{"compound": "RbVP2O8", "space_group": "C2/m", "method": "DFT-HSE06", "⟨dNN⟩ (V site, 6-fold coordination) [Å]": 1.840}
{"compound": "UV2O6", "space_group": "No. 12", "method": "DFT-PBEsol", "⟨dNN⟩ (V site, 6-fold coordination) [Å]": 1.939}
{"compound": "Hf2TiVO8", "space_group": "C2/m", "method": "DFT-r2SCAN", "⟨dNN⟩ (V site, 6-fold coordination) [Å]": 1.963}
{"compound": "TaVSe4", "space_group": "No. 10", "method": "rev-vdW-DF2", "⟨dNN⟩ (V site, 6-fold coordination) [Å]": 2.523}
{"compound": "VPt2S3Se3", "space_group": "No. 8", "method": "rev-vdW-DF2", "⟨dNN⟩ (V site, 6-fold coordination) [Å]": 2.441}
{"compound": "V2ReS3Se3", "space_group": "No. 8", "method": "r2SCAN+D3(BJ)", "⟨dNN⟩ (V site, 6-fold coordination) [Å]": 2.392}
{"compound": "Ca2CrVO6", "space_group": "No. 12", "method": "DFT-r2SCAN", "⟨dNN⟩ (V site, 6-fold coordination) [Å]": 1.874}
{"compound": "HfVSe2Te2", "space_group": "No. 8", "method": "r2SCAN+D3(BJ)", "⟨dNN⟩ (V site, 6-fold coordination) [Å]": 2.657}
{"compound": "V3Hf2Ta3C8", "space_group": "No. 10", "method": "DFT-PBEsol", "⟨dNN⟩ (V site, 6-fold coordination) [Å]": 2.127}
{"compound": "ZrV2SeS5", "space_group": "Cm", "method": "r2SCAN+rVV10", "⟨dNN⟩ (V site, 6-fold coordination) [Å]": 2.411}
{"compound": "VPtSe4", "space_group": "No. 12", "method": "r2SCAN+rVV10", "⟨dNN⟩ (V site, 6-fold coordination) [Å]": 2.522}
{"compound": "KVO2", "space_group": "No. 12", "method": "DFT-PBEsol", "⟨dNN⟩ (V site, 6-fold coordination) [Å]": 2.038}
{"compound": "V4CoSe8", "space_group": "No. 12", "method": "DFT-r2SCAN", "⟨dNN⟩ (V site, 6-fold coordination) [Å]": 2.531}
{"compound": "V3HfSSe7", "space_group": "No. 8", "method": "r2SCAN+rVV10", "⟨dNN⟩ (V site, 6-fold coordination) [Å]": 2.511}
{"compound": "V2Zr2Se7Te", "space_group": "Pm", "method": "r2SCAN+D3(BJ)", "⟨dNN⟩ (V site, 6-fold coordination) [Å]": 2.582}
{"compound": "TiSn2VSe3S5", "space_group": "No. 6", "method": "r2SCAN+D3(BJ)", "⟨dNN⟩ (V site, 6-fold coordination) [Å]": 2.459}
{"compound": "HfV2Se6", "space_group": "C2/m", "method": "r2SCAN+rVV10", "⟨dNN⟩ (V site, 6-fold coordination) [Å]": 2.528}